Calculations on Sc on Mg's site in MgO [Fm-3m] (charge +1, atom: Mg with 6 O at 2.07 to 2.14 Å, 3.0 Å from the defect) with r2SCAN yield a Bader charge of Mg (ground state) of 1.67 e and a change in the Bader charge of Mg (from the perfect crystal) of 0.00 e.
Calculations on Mg diffusion by exchange with a vacancy in MoP [P$\bar{6}$m2] (substitutional on the Mo site, paired with V_Mo) with r2SCAN (remark: a structure wasn't relaxed in its final electronic state) yield a Bader charge of Mg (in the lowest state) of 1.66 e, a magnetic moment of Mg (in the lowest state) of 0 μB, a relaxation volume (in the lowest state) of 3.2 Å³, a shortest Mg-P distance (in the lowest state) of 2.54 Å and a shortest Mg-Mo distance (in the lowest state) of 3.16 Å.
Calculations on a Ti–Mg defect pair (TiSi–MgSi) in β-Si$_{3}$N$_{4}$ (charge -2, atom: Mg with 4 N at 1.94 to 1.95 Å, part of the defect) with r2SCAN yield a Bader charge of Mg (ground state) of 1.61 e.
With r2SCAN, we obtain for an extra Mg atom in amorphous Ta40W35Si25 (relaxed from the largest voids, mean over sites) (remark: a learned potential made the glass) a Bader charge of Mg (at rest) of 1.53 e, a Bader volume of Mg (at rest) of 5.0 Å³, a magnetic moment of Mg (at rest) of 0 μB and a distance from Mg to its nearest atom (at rest) of 2.43 Å.
Calculations on Mg on Hf's site next to Ta on Hf's site in HfZrO4 [Pc] (polar orthorhombic phase, Hf and Zr in alternate (001) planes, charge -1, atom: Mg with 7 O at 2.05 to 2.49 Å, part of the defect) with r2SCAN yield a Bader charge of Mg (ground state) of 1.71 e.
Calculations on a Mg interstitial defect ($\mathrm{Mg_{i}}$) in Ti$_{2}$CN [I4$_{1}$/amd] (alloy with ordered site occupancies) with r2SCAN yield a Bader charge of Mg of 1.58 e, a magnetic moment of Mg of 0 μB, a relaxation volume of 19.7 Å³, a shortest Mg-N distance of 1.90 Å, a shortest Mg-C distance of 1.99 Å and a shortest Mg-Ti distance of 2.20 Å.
Calculations on Mg migration by the interstitial mechanism in Ni2Si [Pnma] (axes b < a < c) with r2SCAN yield a Bader charge of Mg (at the transition state) of 1.59 e, a magnetic moment of Mg (at the transition state) of 0 μB, a relaxation volume (at the transition state) of 25.0 Å³, a shortest Mg-Ni distance (at the transition state) of 2.21 Å and a shortest Mg-Si distance (at the transition state) of 2.36 Å.
Calculations on a Mg–Hf defect pair (MgZr–HfZr) in monoclinic ZrO$_{2}$ [P2$_{1}$/c] (charge -2, atom: Mg with 7 O at 2.02 to 2.52 Å, part of the defect) with r2SCAN yield a Bader charge of Mg (ground state) of 1.71 e.
With r2SCAN, we obtain for a Mg–Al defect pair (MgGa–AlGa) in monoclinic Ga$_{2}$O$_{3}$ (charge -1, on the Ga site with 6 O at 1.94 to 2.08 Å, atom: Mg with 6 O at 1.98 to 2.15 Å, part of the defect) a Bader charge of Mg (ground state) of 1.69 e.